Within B3LYP-D4/C-PCM, the fourth intermediate in the aqueous cleavage of the Si-N bond of Si(NHSiH3)2(NH2)-NH2 (a cluster model of silicon nitride) by water (helped by H2PO4⁻) (3 further explicit waters, etchant at 1 mol/L, associative path; at this point: adduct) is found to have a r(Si–N_leaving) of 2.015 angstrom.

the second transition state in the aqueous cleavage of the Si-N bond of SiF3-NHSiH3 (a cluster model of silicon nitride) by water (helped by H2PO4⁻) (3 further explicit waters, etchant at 1 mol/L, associative path; at this point: H transfer) was studied in B3LYP-D4/C-PCM, where its r(Si–N_leaving) equals 1.797 angstrom and its absolute value of the imaginary frequency equals 986 cm^-1.

Within B3LYP-D4/C-PCM, the fourth transition state in the aqueous cleavage of the Si-N bond of Si(NH2)F2-NH2 (a cluster model of silicon nitride) by HF (3 further explicit waters, etchant at 1 mol/L, associative path; at this point: Si-F forms) is found to have a r(Si–N_leaving) of 1.912 angstrom, an absolute value of the imaginary frequency of 148 cm^-1, a Si-F distance (forming bond) of 2.640 angstrom and an angle between the forming bond and the leaving-group bond of 88 °.

the third transition state in the aqueous cleavage of the Si-N bond of Si(OSi(OH)3)(OH)2-NHSiH3 (a cluster model of nitride with silica on it) by HF2⁻ (3 further explicit waters, etchant at 1 mol/L, associative path; at this point: Si-N breaks) was studied in B3LYP-D4/C-PCM, where its r(Si–N_leaving) equals 2.475 angstrom and its absolute value of the imaginary frequency equals 144 cm^-1.

Within B3LYP-D4/C-PCM, the fourth intermediate in the aqueous cleavage of the Si-N bond of Si(NH2)F2-NH2 (a cluster model of silicon nitride) by HF (3 further explicit waters, etchant at 1 mol/L, associative path; at this point: adduct) is found to have a r(Si–N_leaving) of 1.942 angstrom, a new Si–O bond length of 1.738 angstrom and an angle of the new bond relative to the bond to the leaving group of 92 °.

Within B3LYP-D4/C-PCM, the first intermediate in the aqueous cleavage of the Si-N bond of Si(SiH3)(NH2)2-NHSiH3 (a cluster model of silicon-rich nitride) by HF (3 further explicit waters, etchant at 1 mol/L, associative path; at this point: adduct) is found to have a r(Si–N_leaving) of 1.737 angstrom, a new Si–F bond length of 1.759 angstrom and an angle of the new bond relative to the bond to the leaving group of 90 °.

Within B3LYP-D4/C-PCM, the third intermediate in the aqueous cleavage of the Si-N bond of Si(NH2)2F-NH2 (a cluster model of silicon nitride) by HF with H3O⁺ (3 further explicit waters, etchant at 1 mol/L, its parts already together, associative path; at this point: adduct) is found to have a r(Si–N_leaving) of 1.942 angstrom, a new Si–O bond length of 1.849 angstrom and an angle of the new bond relative to the bond to the leaving group of 91 °.

Within B3LYP-D4/C-PCM, the seventh transition state in the aqueous cleavage of the Si-N bond of Si(NH2)2F-N(SiH3)2 (a cluster model of silicon nitride) by water (3 further explicit waters, in pure water, associative path; at this point: Si-N breaks) is found to have a r(Si–N_leaving) of 2.417 angstrom and an absolute value of the imaginary frequency of 88 cm^-1.

the third intermediate in the aqueous cleavage of the Si-N bond of Si(NH2)3-N(SiH3)2 (a cluster model of silicon nitride) by NH2OH (by its O) (3 further explicit waters, etchant at 1 mol/L, associative path; at this point: adduct) was studied in B3LYP-D4/C-PCM, where its r(Si–N_leaving) equals 1.849 angstrom.

the second intermediate in the aqueous cleavage of the Si-N bond of Si(OSi(OH)3)(OH)2-NHSiH3 (a cluster model of nitride with silica on it) by HF2⁻ (3 further explicit waters, etchant at 1 mol/L, associative path; at this point: adduct) was studied in B3LYP-D4/C-PCM, where its r(Si–N_leaving) equals 2.013 angstrom, its new Si–F bond length equals 1.728 angstrom and its angle of the new bond relative to the bond to the leaving group equals 176 °.

Within B3LYP-D4/C-PCM, the third intermediate in the aqueous cleavage of the Si-N bond of Si(OSiH3)2(NH2)-NHSiH3 (a cluster model of silicon oxynitride) by HF with H3O⁺ (3 further explicit waters, etchant at 1 mol/L, its parts already together, associative path; at this point: adduct) is found to have a r(Si–N_leaving) of 1.938 angstrom, a new Si–F bond length of 1.692 angstrom and an angle of the new bond relative to the bond to the leaving group of 89 °.

Within B3LYP-D4/C-PCM, the first transition state in the aqueous cleavage of the Si-N bond of SiF3-NHSiH3 (a cluster model of silicon nitride) by HF (3 further explicit waters, etchant at 1 mol/L, associative path; at this point: Si-F forms and 2 H transfers) is found to have a r(Si–N_leaving) of 1.689 angstrom, an absolute value of the imaginary frequency of 168 cm^-1, a Si-F distance (forming bond) of 2.357 angstrom and an angle between the forming bond and the leaving-group bond of 80 °.

the second transition state in the aqueous cleavage of the Si-N bond of Si(OH)3-NHSiH3 (a cluster model of silicon nitride) by HF2⁻ with NH4⁺ (3 further explicit waters, etchant at 1 mol/L, its parts already together, associative path; at this point: H transfer) was studied in B3LYP-D4/C-PCM, where its r(Si–N_leaving) equals 1.809 angstrom and its absolute value of the imaginary frequency equals 937 cm^-1.

the first transition state in the aqueous cleavage of the Si-N bond of Si(NH2)2-NH in the ring Si(NH2)2NH(SiH2NH)2 (a cluster model of silicon nitride) by HF (3 further explicit waters, etchant at 1 mol/L, associative path; at this point: Si-F forms) was studied in B3LYP-D4/C-PCM, where its r(Si–N_leaving) equals 1.710 angstrom, its absolute value of the imaginary frequency equals 139 cm^-1, its Si-F distance (forming bond) equals 2.401 angstrom and its angle between the forming bond and the leaving-group bond equals 79 °.

the activated complex in the gas-phase reaction between C₆H₅NH₂ and Si(OH)(OSiH₃)₃ yielding H₂O and Si(OSiH₃)₃(NHC₆H₅) (singlet path; second reactant: a molecular model of a lone silanol; surface modeled: silica) was studied in ωB97X-D3(BJ), where its Si-N distance (forming bond) equals 1.86 angstrom and its Si–N Mayer bond order (forming bond) equals 0.86.

Within B3LYP-D4/C-PCM, TS2 for H₃PO₄-assisted Si–N hydrolysis of Si(NHSiH₃)₂F-NHSiH₃ (Si3N4 cluster model) in water (3 further explicit waters, etchant at 1 mol/L, associative path; at this point: 2 H transfers) is found to have a r(Si–N_leaving) of 1.728 angstrom and an absolute value of the imaginary frequency of 463 cm^-1.

Within ωB97X-D3(BJ), the reactant complex of the gas-phase reaction Si(CH3)3(NHSi(CH3)3) + HOSiH2OSiH2OH → Si(CH3)3(OSiH2OSiH2OH) + Si(CH3)3(NH2) (singlet; second reactant: a molecular model of a pair of neighbouring silanols; surface modeled: silica) is found to have a length of the Si–N bond that is cleaved in the reaction of 1.75 angstrom, a Mayer bond order of the Si–N bond broken in the reaction of 0.99, a length of the H–O bond that is cleaved in the reaction of 0.99 angstrom, a Mayer bond order of the H–O bond broken in the reaction of 0.85, a Si–O separation for the bond created by the reaction of 3.65 angstrom and a Mayer bond order of the Si–O bond formed in the reaction of 0.00.

intermediate 2 of the Si(NHSiH₃)(NH₂)₂-NHSiH₃ + HF reaction (Si–N cleavage, aqueous, silicon nitride cluster model) (3 further explicit waters, etchant at 1 mol/L, associative path; at this point: adduct) was studied in B3LYP-D4/C-PCM, where its r(Si–N_leaving) equals 1.880 angstrom, its new Si–F bond length equals 1.729 angstrom and its angle of the new bond relative to the bond to the leaving group equals 88 °.

the second transition state in the aqueous cleavage of the Si-N bond of Si(NHSiH3)2F-NHSiH3 (a cluster model of silicon nitride) by OH⁻ with N(CH3)4⁺ (3 further explicit waters, etchant at 1 mol/L, its parts already together, associative path; at this point: H transfer) was studied in B3LYP-D4/C-PCM, where its r(Si–N_leaving) equals 1.919 angstrom and its absolute value of the imaginary frequency equals 943 cm^-1.

the second transition state in the aqueous cleavage of the Si-N bond of Si(NH2)3-NHSiH3 (a cluster model of silicon nitride) by water (helped by NH4⁺) (3 further explicit waters, etchant at 1 mol/L, associative path; at this point: H transfer) was studied in B3LYP-D4/C-PCM, where its r(Si–N_leaving) equals 1.761 angstrom and its absolute value of the imaginary frequency equals 955 cm^-1.

Within B3LYP-D4/C-PCM, the third transition state for H₃PO₄-assisted hydrolysis of the Si–N bond in the silicon nitride cluster model Si(NH₂)₂F-NHSiH₃ in aqueous solution (3 further explicit waters, etchant at 1 mol/L, associative path; at this point: Si-O forms) is found to have a r(Si–N_leaving) of 1.729 angstrom, an absolute value of the imaginary frequency of 70 cm^-1, a Si-O distance (forming bond) of 2.965 angstrom and an angle between the forming bond and the leaving-group bond of 169 °.

the fourth intermediate in the aqueous cleavage of the Si-N bond of Si(NH2)2F-NHSiH3 (a cluster model of silicon nitride) by HF with acetic acid (3 further explicit waters, etchant at 1 mol/L, its parts already together, associative path; at this point: adduct) was studied in B3LYP-D4/C-PCM, where its r(Si–N_leaving) equals 1.836 angstrom, its new Si–O bond length equals 1.741 angstrom and its angle of the new bond relative to the bond to the leaving group equals 91 °.

Within ωB97X-D3(BJ), the transition state of the gas-phase reaction Si(CH3)3(NHSi(CH3)3) + C6H5OH → Si(CH3)3(OC6H5) + Si(CH3)3(NH2) (singlet path; second reactant: a molecular model of a phenolic hydroxyl; surface modeled: an oxidised carbon mask, or a resist) is found to have a distance between the Si and N atoms of the bond being broken of 1.88 angstrom, a Si-N Mayer bond order (breaking bond) of 0.77, a distance between the H and O atoms of the bond being broken of 1.61 angstrom, a H-O Mayer bond order (breaking bond) of 0.15, a Si-O distance (forming bond) of 2.32 angstrom and a Si–O Mayer bond order (forming bond) of 0.31.

Within B3LYP-D4/C-PCM, the third intermediate in the aqueous cleavage of the Si-N bond of Si(NHSiH3)F2-NHSiH3 (a cluster model of silicon nitride) by water (3 further explicit waters, in pure water, associative path; at this point: adduct) is found to have a r(Si–N_leaving) of 2.017 angstrom, a new Si–O bond length of 1.658 angstrom and an angle of the new bond relative to the bond to the leaving group of 85 °.

Within B3LYP-D4/C-PCM, the second transition state in the aqueous cleavage of the Si-N bond of SiF3-N(SiH3)2 (a cluster model of silicon nitride) by two HF (3 further explicit waters, etchant at 1 mol/L, its parts already together, associative path; at this point: H transfer) is found to have a r(Si–N_leaving) of 1.806 angstrom and an absolute value of the imaginary frequency of 528 cm^-1.

Within B3LYP-D4/C-PCM, the second transition state in the aqueous cleavage of the Si-N bond of Si(OH)3-N(SiH3)2 (a cluster model of silicon nitride) by H3PO4 with H3O⁺ (3 further explicit waters, etchant at 1 mol/L, its parts already together, associative path; at this point: Si-N breaks) is found to have a r(Si–N_leaving) of 2.461 angstrom and an absolute value of the imaginary frequency of 148 cm^-1.

Within B3LYP-D4/C-PCM, the first transition state in the aqueous cleavage of the Si-N bond of Si(NHSiH3)2F-NHSiH3 (a cluster model of silicon nitride) by HF with HCl (3 further explicit waters, etchant at 1 mol/L, its parts already together, associative path; at this point: Si-F forms) is found to have a r(Si–N_leaving) of 1.820 angstrom, an absolute value of the imaginary frequency of 71 cm^-1, a Si-F distance (forming bond) of 2.744 angstrom and an angle between the forming bond and the leaving-group bond of 69 °.

the fourth intermediate in the aqueous cleavage of the Si-N bond of Si(NH2)3-NHSiH3 (a cluster model of silicon nitride) by water (helped by NH4⁺) (3 further explicit waters, etchant at 1 mol/L, associative path; at this point: adduct) was studied in B3LYP-D4/C-PCM, where its r(Si–N_leaving) equals 1.863 angstrom, its new Si–O bond length equals 1.591 angstrom and its angle of the new bond relative to the bond to the leaving group equals 114 °.

Within ωB97X-D3(BJ), the reactant complex of the gas-phase reaction Si(CH3)2(N(CH3)2)2 + SiF(OH)(OSiH3)2 → Si(CH3)2(N(CH3)2)(OSiF(OSiH3)2) + HN(CH3)2 (singlet; second reactant: a molecular model of a silanol beside a fluoride; surface modeled: silica) is found to have a length of the Si–N bond that is cleaved in the reaction of 1.77 angstrom, a Mayer bond order of the Si–N bond broken in the reaction of 0.91, a length of the H–O bond that is cleaved in the reaction of 1.01 angstrom, a Mayer bond order of the H–O bond broken in the reaction of 0.82, a Si–O separation for the bond created by the reaction of 3.53 angstrom and a Mayer bond order of the Si–O bond formed in the reaction of 0.04.

Within B3LYP-D4/C-PCM, the Si(NHSiH₃)₂F-NHSiH₃ cluster model of silicon nitride at the third transition state of Si–N cleavage by H₂PO₄⁻(aq) (3 further explicit waters, etchant at 1 mol/L, associative path; at this point: Si-N breaks) is found to have a r(Si–N_leaving) of 2.805 angstrom and an absolute value of the imaginary frequency of 55 cm^-1.

the first transition state in the aqueous cleavage of the Si-N bond of Si(OH)3-NHSiH3 (a cluster model of silicon nitride) by acid hydrolysis with H3O⁺ (3 further explicit waters, etchant at 1 mol/L, associative path; at this point: Si-O forms) was studied in B3LYP-D4/C-PCM, where its r(Si–N_leaving) equals 1.875 angstrom, its absolute value of the imaginary frequency equals 125 cm^-1, its Si-O distance (forming bond) equals 2.349 angstrom and its angle between the forming bond and the leaving-group bond equals 175 °.

the second transition state in the aqueous cleavage of the Si-N bond of SiH-NH at a corner of the cage Si4(NH)6, whose other corners bear H (a cluster model of silicon nitride) by OH⁻ (3 further explicit waters, etchant at 1 mol/L, associative path; at this point: Si-N breaks and H transfer) was studied in B3LYP-D4/C-PCM, where its r(Si–N_leaving) equals 2.022 angstrom and its absolute value of the imaginary frequency equals 1091 cm^-1.